Computed values

wurtzite Al$_{0.67}$Sc$_{0.33}$N co-doped with Mg (2.08% of cation sites) and Ti (2.08% of cation sites), stress-free, one quasi-random Al30Sc16TiMgN48 cell, uniform polarization reversal through the layered hexagonal structure
functional: r2SCAN
remark: not checked against measurements
ferroelectric switching energy barrier: 76.9 meV per formula unit
energy difference between the reversed and initial states at fixed dopant positions: 5.9 meV per formula unit
spontaneous polarization P$_{s}$ (half the switched charge along c): 109.4 μC/cm²

polar orthorhombic HfO$_{2}$ (space group Pca2_1) with 3.12% of the cations replaced by Y and 3.12% by Nb, stress-free, one quasi-random Hf30YNbO64 cell, lowest unconstrained path found for polarization reversal in 32 formula units
functional: PBEsol
remark: not checked against measurements
ferroelectric switching energy barrier: 56.9 meV per formula unit

polar orthorhombic (Pca21) Hf$_{0.5}$Zr$_{0.5}$O$_{2}$, (001) film at -2% biaxial strain, one quasi-random Hf16Zr16O64 cell, uniform polarization reversal through the tetragonal structure
functional: HSE06 on r2SCAN+rVV10 geometries
remark: not checked against measurements
ferroelectric switching energy barrier: 60.9 meV per formula unit

polar orthorhombic (Pca21) ZrO2 with Si on 3.12% of the cation sites, stress-free, one quasi-random Zr31SiO64 cell, uniform polarization reversal with oxygen crossing the cation planes, through Pbcm
functional: r2SCAN+rVV10
remark: not checked against measurements
ferroelectric switching energy barrier: 142.6 meV per formula unit
energy difference between the reversed and initial states at fixed dopant positions: 0.1 meV per formula unit
spontaneous polarization P$_{s}$ (half the switched charge along c): 72.6 μC/cm²

polar orthorhombic (Pca21) HfO2, (111) film at +1% biaxial strain, lowest unconstrained path found for polarization reversal in 32 formula units
functional: r2SCAN+rVV10
remark: not checked against measurements
ferroelectric switching energy barrier: 60.7 meV per formula unit

wurtzite AlN with Ga on 66.7% of the cation sites, stress-free, one quasi-random Ga32Al16N48 cell, uniform polarization reversal through the layered hexagonal structure
functional: r2SCAN+rVV10
remark: not checked against measurements
ferroelectric switching energy barrier: 434.1 meV per formula unit
energy difference between the reversed and initial states at fixed dopant positions: 0.0 meV per formula unit

ZrO$_{2}$:Sn (polar orthorhombic, Pca2_1) with Sn on 6.25% of cation sites and 3.12% of O sites vacant, the vacancies uncompensated, stress-free, one quasi-random Zr30Sn2O62 cell, uniform polarization reversal with oxygen crossing the cation planes, through Pbcm
functional: r2SCAN+rVV10
remark: not checked against measurements
ferroelectric switching energy barrier: 113.6 meV per formula unit
energy difference between the reversed and initial states at fixed dopant positions: 0.0 meV per formula unit
spontaneous polarization P$_{s}$ (half the switched charge along c): 65.7 μC/cm²

wurtzite Al$_{0.67}$Sc$_{0.33}$N with 8.33% Lu on the cation sublattice, stress-free, one quasi-random Al28Sc16Lu4N48 cell, uniform polarization reversal through the layered hexagonal structure
functional: PBEsol
remark: not checked against measurements
ferroelectric switching energy barrier: 45.5 meV per formula unit
energy difference between the reversed and initial states at fixed dopant positions: 2.9 meV per formula unit
spontaneous polarization P$_{s}$ (half the switched charge along c): 99.1 μC/cm²